Within PET-OMat-S (machine-learned potential), In4Sn4Bi3Sb (P-43m) is found to have an average volume per atom of 35 A^3/atom.
Within HISS, RhCo₂Ni₂Al₅ (#123) is found to have an average volume per atom of 12 A^3/atom.
C₃H₅AuClN (#11) (pressurized to 0.5 GPa) was studied in rVV10, where its average volume per atom equals 12 A^3/atom.
CsKMoOF₅ (#44) was studied in PBEsol, where its average volume per atom equals 19 A^3/atom.